At the r2SCAN+U+rVV10 level, Rb2AgCuBr4Cl2 (I4/mmm) shows an average Bader volume per Rb atom of 28.0 Å³, an average Bader volume per Ag atom of 16.5 Å³, an average Bader volume per Cu atom of 11.4 Å³, an average Bader volume per Br atom of 32.9 Å³ and an average Bader volume per Cl atom of 29.3 Å³.
At the r2SCAN meta-GGA level, InSnF3 (Cm) shows a bandgap (r2SCAN, SOC not included) of 2.05 eV.
According to r2SCAN + SOC, Na3ZnIn3Cl8 (R-3m) has a VB spin splitting of 0.00 meV, a valence-band spin-splitting coefficient α of 0.00 eV Å, a conduction-band spin splitting of 0.00 meV and a coefficient α of the linear-in-k spin splitting in the conduction band of 0.00 eV Å.
According to r2SCAN+U, CaCo2(P2O7)2 (P1) has a magnetic moment of 0.00 μB/atom.
According to r2SCAN meta-GGA, BaCaMg2Ge2 (P-3m1) has a distance between the nearest magnesium and germanium atoms of 2.74 Å, a distance between the nearest calcium and magnesium atoms of 3.09 Å and a distance between the nearest barium and germanium atoms of 3.60 Å.
At the r2SCAN meta-GGA level, BaCo2Al5 (Immm) shows a bulk modulus B of 55.7 GPa.
At the r2SCAN+rVV10 level, Li2Pb5Cl12 (C2/m) shows an average net Bader charge per Li atom of 0.91 e, an average net Bader charge per Pb atom of 1.36 e and an average net Bader charge per Cl atom of -0.72 e.
At the r2SCAN+U level, Cr3B7O13I (F-43c) shows an absolute value of eQV_zz/h at the iodine nucleus of 13.3 MHz and an I NQR frequency ν_NQR (highest line) of 3.99 MHz.
According to r2SCAN+rVV10, MgSnSb (P21/m) has a cell volume per atom of 27.2 Å³ per atom.
According to r2SCAN meta-GGA, Na3SbO3 (I-43m) has an energy separation ΔE to the next valence band of 0.00 eV.
At the r2SCAN+U level, Mn2Nb3VO12 (Pc) shows an energy above hull (E_hull) of 8 meV/atom and a crystallographic density D_x of 5.09 g/cm³.
According to r2SCAN+U, NaLaFeWO6 (P21) has an energy offset ΔE to the next same-spin valence band of 0.00 eV.